Computed values

Formula & Symmetry & Theory & Result \\
\hline
intermetallic ZrFe$_{5}$Al$_{7}$ & Imm2, No. 44 & r2SCAN meta-GGA & elastic modulus c$_{11}$ 284 GPa; elastic modulus c$_{12}$ 64.1 GPa; elastic modulus c$_{13}$ 34.3 GPa; elastic modulus c$_{22}$ 300 GPa; elastic modulus c$_{23}$ 33.0 GPa; elastic modulus c$_{33}$ 309 GPa \\
CrTeSe$_{4}$ & P2/m, No. 10 & r2SCAN+rVV10 & elastic modulus c$_{44}$ 45.5 GPa; elastic modulus c$_{55}$ 16.8 GPa; elastic modulus c$_{66}$ 10.0 GPa; elastic modulus c$_{15}$ -0.9 GPa; elastic modulus c$_{25}$ -6.8 GPa; elastic modulus c$_{35}$ 5.1 GPa \\
Y$_{2}$C$_{2}$Te & C2/c, No. 15 & r2SCAN meta-GGA & elastic modulus c$_{46}$ -21.5 GPa \\
NiScTeO6 & P42nm & r2SCAN+U & elastic modulus c$_{11}$ 207 GPa; elastic modulus c$_{12}$ 137 GPa; elastic modulus c$_{13}$ 129 GPa; elastic modulus c$_{33}$ 346 GPa; elastic modulus c$_{44}$ 53.8 GPa; elastic modulus c$_{66}$ 125 GPa \\
PaS3 & P21/m & r2SCAN+rVV10 & elastic modulus c$_{11}$ 50.1 GPa; elastic modulus c$_{12}$ 28.2 GPa; elastic modulus c$_{13}$ 33.8 GPa; elastic modulus c$_{22}$ 154 GPa; elastic modulus c$_{23}$ 31.8 GPa; elastic modulus c$_{33}$ 79.0 GPa \\
Cr$_{8}$O$_{21}$ (chromium oxide) & P$\bar{1}$, No. 2 & r2SCAN+U & elastic modulus c$_{44}$ 8.8 GPa; elastic modulus c$_{55}$ 13.4 GPa; elastic modulus c$_{66}$ 21.9 GPa; elastic modulus c$_{14}$ -4.5 GPa; elastic modulus c$_{15}$ -3.8 GPa; elastic modulus c$_{16}$ 10.3 GPa \\
Cu3SbSe3 & Pnma & r2SCAN meta-GGA & elastic modulus c$_{44}$ 23.3 GPa; elastic modulus c$_{55}$ 18.6 GPa; elastic modulus c$_{66}$ 25.1 GPa \\
Nb7Ru & I4/mmm & r2SCAN meta-GGA & elastic modulus c$_{11}$ 272 GPa; elastic modulus c$_{12}$ 179 GPa; elastic modulus c$_{13}$ 136 GPa; elastic modulus c$_{33}$ 300 GPa; elastic modulus c$_{44}$ 48.3 GPa; elastic modulus c$_{66}$ 97.3 GPa \\
La$_{3}$CoSi$_{3}$ (lanthanum cobalt silicide) & C2/m, No. 12 & r2SCAN meta-GGA & elastic modulus c$_{46}$ 6.0 GPa \\
SrNb5O8 & P4/m & r2SCAN meta-GGA & elastic modulus c$_{16}$ -2.6 GPa \\
intermetallic YCoRu & Imma, No. 74 & r2SCAN meta-GGA & elastic modulus c$_{11}$ 202 GPa; elastic modulus c$_{12}$ 86.3 GPa; elastic modulus c$_{13}$ 134 GPa; elastic modulus c$_{22}$ 180 GPa; elastic modulus c$_{23}$ 105 GPa; elastic modulus c$_{33}$ 182 GPa \\
Y$_{2}$IrPtSi$_{4}$ (yttrium iridium platinum silicide) & Amm2, No. 38 & r2SCAN meta-GGA & elastic modulus c$_{11}$ 210 GPa; elastic modulus c$_{12}$ 83.1 GPa; elastic modulus c$_{13}$ 130 GPa; elastic modulus c$_{22}$ 189 GPa; elastic modulus c$_{23}$ 110 GPa; elastic modulus c$_{33}$ 232 GPa \\
intermetallic TaZn$_{5}$ & Cmmm, No. 65 & r2SCAN meta-GGA & elastic modulus c$_{44}$ 69.1 GPa; elastic modulus c$_{55}$ 69.1 GPa; elastic modulus c$_{66}$ 87.4 GPa \\
BaRh$_{2}$(SeO$_{3}$)$_{4}$ & P2/c, No. 13 & r2SCAN meta-GGA & elastic modulus c$_{44}$ 34.8 GPa; elastic modulus c$_{55}$ 19.3 GPa; elastic modulus c$_{66}$ 28.4 GPa; elastic modulus c$_{15}$ 0.2 GPa; elastic modulus c$_{25}$ 3.0 GPa; elastic modulus c$_{35}$ 0.2 GPa \\
intermetallic BaMg$_{10}$Al$_{2}$ & Fmmm, No. 69 & r2SCAN meta-GGA & elastic modulus c$_{44}$ 41.0 GPa; elastic modulus c$_{55}$ 26.6 GPa; elastic modulus c$_{66}$ 28.9 GPa \\
intermetallic TiWCu & P4/nmm, No. 129 & r2SCAN meta-GGA & elastic modulus c$_{11}$ 321 GPa; elastic modulus c$_{12}$ 146 GPa; elastic modulus c$_{13}$ 127 GPa; elastic modulus c$_{33}$ 308 GPa; elastic modulus c$_{44}$ 81.9 GPa; elastic modulus c$_{66}$ 106 GPa \\
intermetallic YScSn$_{2}$ & Pmc2$_{1}$, No. 26 & r2SCAN meta-GGA & elastic modulus c$_{44}$ 37.3 GPa; elastic modulus c$_{55}$ 67.0 GPa; elastic modulus c$_{66}$ 29.9 GPa \\
C$_{12}$H$_{8}$CdN$_{2}$O$_{5}$ & P$\bar{1}$, No. 2 & r2SCAN+rVV10 & elastic modulus c$_{24}$ -8.9 GPa; elastic modulus c$_{25}$ 1.7 GPa; elastic modulus c$_{26}$ -12.2 GPa; elastic modulus c$_{34}$ -19.8 GPa; elastic modulus c$_{35}$ -7.4 GPa; elastic modulus c$_{36}$ -0.4 GPa \\
intermetallic BaLaAu$_{2}$ & Pmn2$_{1}$, No. 31 & r2SCAN meta-GGA & elastic modulus c$_{11}$ 71.1 GPa; elastic modulus c$_{12}$ 38.0 GPa; elastic modulus c$_{13}$ 41.6 GPa; elastic modulus c$_{22}$ 64.6 GPa; elastic modulus c$_{23}$ 36.2 GPa; elastic modulus c$_{33}$ 70.6 GPa \\
intermetallic Tm$_{3}$Ru & Pnma, No. 62 & r2SCAN meta-GGA & elastic modulus c$_{11}$ 109 GPa; elastic modulus c$_{12}$ 52.5 GPa; elastic modulus c$_{13}$ 57.7 GPa; elastic modulus c$_{22}$ 109 GPa; elastic modulus c$_{23}$ 41.5 GPa; elastic modulus c$_{33}$ 108 GPa \\
C$_{4}$H$_{4}$N$_{6}$S$_{4}$Zn & P2$_{1}$2$_{1}$2$_{1}$, No. 19 & r2SCAN+rVV10 & elastic modulus c$_{44}$ 12.6 GPa; elastic modulus c$_{55}$ 7.2 GPa; elastic modulus c$_{66}$ 16.0 GPa \\
ZnV$_{2}$O$_{4}$ (zinc vanadium oxide) & P1, No. 1 & r2SCAN+U & elastic modulus c$_{11}$ 283 GPa; elastic modulus c$_{12}$ 138 GPa; elastic modulus c$_{13}$ 138 GPa; elastic modulus c$_{22}$ 290 GPa; elastic modulus c$_{23}$ 138 GPa; elastic modulus c$_{33}$ 306 GPa \\
Ag$_{6}$Si (silver silicide) & P4/mmm, No. 123 & r2SCAN meta-GGA & elastic modulus c$_{11}$ 128 GPa; elastic modulus c$_{12}$ 68.4 GPa; elastic modulus c$_{13}$ 90.5 GPa; elastic modulus c$_{33}$ 124 GPa; elastic modulus c$_{44}$ 34.5 GPa; elastic modulus c$_{66}$ 21.8 GPa \\
Ni3O4 & C2/m & r2SCAN+U & elastic modulus c$_{44}$ 85.1 GPa; elastic modulus c$_{55}$ 69.1 GPa; elastic modulus c$_{66}$ 80.5 GPa; elastic modulus c$_{15}$ -10.6 GPa; elastic modulus c$_{25}$ 6.5 GPa; elastic modulus c$_{35}$ -13.4 GPa \\
intermetallic Y$_{5}$NiZn$_{4}$ & P4/mmm, No. 123 & r2SCAN meta-GGA & elastic modulus c$_{11}$ 110 GPa; elastic modulus c$_{12}$ 48.4 GPa; elastic modulus c$_{13}$ 50.8 GPa; elastic modulus c$_{33}$ 103 GPa; elastic modulus c$_{44}$ 39.7 GPa; elastic modulus c$_{66}$ 44.5 GPa \\
GaSbCl$_{6}$ & P2$_{1}$/c, No. 14 & r2SCAN+rVV10 & elastic modulus c$_{46}$ 0.7 GPa \\
intermetallic Ba$_{3}$Pd$_{4}$In$_{4}$ & Immm, No. 71 & r2SCAN meta-GGA & elastic modulus c$_{44}$ 14.4 GPa; elastic modulus c$_{55}$ 10.8 GPa; elastic modulus c$_{66}$ 45.4 GPa \\
Ca$_{5}$Si$_{2}$P & I4/mcm, No. 140 & r2SCAN meta-GGA & elastic modulus c$_{11}$ 105 GPa; elastic modulus c$_{12}$ 20.9 GPa; elastic modulus c$_{13}$ 25.2 GPa; elastic modulus c$_{33}$ 66.5 GPa; elastic modulus c$_{44}$ 30.8 GPa; elastic modulus c$_{66}$ 42.5 GPa \\
CaSc4Sb5 & Immm & r2SCAN+rVV10 & elastic modulus c$_{11}$ 103 GPa; elastic modulus c$_{12}$ 22.7 GPa; elastic modulus c$_{13}$ 67.6 GPa; elastic modulus c$_{22}$ 148 GPa; elastic modulus c$_{23}$ 21.2 GPa; elastic modulus c$_{33}$ 106 GPa \\
intermetallic Ni$_{2}$In$_{2}$Ga & Immm, No. 71 & r2SCAN meta-GGA & elastic modulus c$_{11}$ 197 GPa; elastic modulus c$_{12}$ 95.9 GPa; elastic modulus c$_{13}$ 76.4 GPa; elastic modulus c$_{22}$ 206 GPa; elastic modulus c$_{23}$ 64.9 GPa; elastic modulus c$_{33}$ 170 GPa \\
Y$_{2}$ScTe$_{4}$ (yttrium scandium telluride) & C2/m, No. 12 & r2SCAN+rVV10 & elastic modulus c$_{11}$ 81.2 GPa; elastic modulus c$_{12}$ 25.8 GPa; elastic modulus c$_{13}$ 32.4 GPa; elastic modulus c$_{22}$ 74.5 GPa; elastic modulus c$_{23}$ 28.2 GPa; elastic modulus c$_{33}$ 74.6 GPa \\
Ba$_{2}$AuO$_{3}$ (barium gold oxide) & Cmcm, No. 63 & r2SCAN meta-GGA & elastic modulus c$_{11}$ 208 GPa; elastic modulus c$_{12}$ 62.6 GPa; elastic modulus c$_{13}$ 57.4 GPa; elastic modulus c$_{22}$ 97.9 GPa; elastic modulus c$_{23}$ 50.7 GPa; elastic modulus c$_{33}$ 97.4 GPa \\